Computed values

Task: estimate the SevenNet-l3i5 (machine-learned potential) result for HfTi$_2$C$_3$ [#139].
Answer: Voigt–Reuss–Hill shear modulus 171.0 GPa, VRH-averaged elastic modulus E 414.8 GPa, second-order elastic constant C$_{11}$ 462.5 GPa, second-order elastic constant C$_{12}$ 150.5 GPa, second-order elastic constant C$_{13}$ 107.9 GPa and second-order elastic constant C$_{33}$ 510.3 GPa

Task: estimate the PET-MAD-S 1.6 (machine-learned potential) result for TaW2CN2 [P-6m2].
Answer: Voigt–Reuss–Hill shear modulus 169.9 GPa, VRH-averaged elastic modulus E 426.5 GPa, second-order elastic constant C$_{11}$ 487.6 GPa, second-order elastic constant C$_{12}$ 177.6 GPa, second-order elastic constant C$_{13}$ 169.4 GPa and second-order elastic constant C$_{33}$ 619.0 GPa